We ran DFT-PBEsol on CuCNSe in P63mc (on the lattice of CuCNS) and found that its lowest optical phonon frequency at Γ (imaginary shown as negative) is -31.51 cm^-1.
We ran DFT-PBEsol on AgAsCaS4 in #82 (remark: without LO-TO splitting) and found that its ω_max(Γ) is 395 cm^-1.
When MnNiPdSe6 in #149 is calculated with HISS (remark: not the ground state), the theoretical E_g is 0.0 eV.
When VZrCN in P4/nmm (on the lattice of VTiCN) is calculated with HISS+SOC, the density of states N(E) averaged over approximately E_F ± 0.2 eV is 0.332 states/eV per atom.